According to r2SCAN+SOC, Pt5CuSi [P4/mmm] has a ΔH_f of -0.34 eV/atom.
According to r2SCAN, Ti2W5 [C2/m] (-0.8% uniaxial strain along [010]) has a density of states N(E) averaged over approximately E_F ± 0.2 eV of 0.777 states/eV per atom, a strain energy per atom of 1.064 meV atom⁻¹ and a uniaxial normal stress (compression negative) of -2.415 GPa.
At the r2SCAN level, Cd3Zn4S3Te4 [R3m] shows an atomic volume of 27.2 Å³/atom.
According to MACE-MPA-0 (machine-learned potential), Pd3AgSn2Sb6 [R-3] (remark: without LO-TO splitting) has a highest-frequency Γ mode without LO–TO splitting of 173 cm^-1.
According to HSE06, Sc2TaFe [Imm2] (remark: without LO-TO splitting) has a highest-frequency Γ mode without LO–TO splitting of 289 cm^-1.
According to r2SCAN, NbMo2Te6 [C2/m] (remark: doubtful: it includes the strain energy of another functional's geometry) has a ΔH_f of -0.32 eV/atom.
According to rVV10, Sr4PdCuZn2 [P-6m2] has a theoretical density of 4.083 g cm⁻³, a mean nearest-neighbour (NN) spacing of 2.925 Å, a lattice parameter a of 4.451 Å, a unit-cell edge length c of 15.43 Å and an average of the 6 shortest interatomic distances from the Sr site of 3.280 Å.
According to DD-RSH-CAM, Li2PtBr6 [Fm-3m] has a computed minimum direct energy gap of 2.828 eV.